Simulation summary

Within GGA-PBEsol, NbSiC2 in P63mc, hexagonal is found to have an a-axis lattice constant of 3.195 Å and a cell length c of 22.02 Å.